Simulation summary

Formula & Method & Remark & Result \\
\hline
2D heterostructure ZrSeS/Mo$_{0.5}$W$_{0.5}$Se$_{2}$ & r2SCAN+rVV10 with HSE06 band edges & this method failed a lab check: barrier for holes & VBM of Mo$_{0.5}$W$_{0.5}$Se$_{2}$ relative to ZrSeS 0.754 eV \\
2D heterostructure BiOBr/MoO$_{3}$ & r2SCAN+rVV10 with HSE06 band edges & this method failed a lab check: barrier for holes & VBM of MoO$_{3}$ relative to BiOBr -1.68 eV \\
2D heterostructure Mo$_{0.25}$W$_{0.75}$Te$_{2}$/WSTe & r2SCAN+rVV10 with HSE06 band edges & this method failed a lab check: barrier for holes & VBM of WSTe relative to Mo$_{0.25}$W$_{0.75}$Te$_{2}$ 0.174 eV \\
2D heterostructure ZrS$_{2}$/PdSe$_{2}$ & r2SCAN+rVV10 with HSE06 band edges & this method failed a lab check: barrier for holes & VBM of PdSe$_{2}$ relative to ZrS$_{2}$ 0.913 eV \\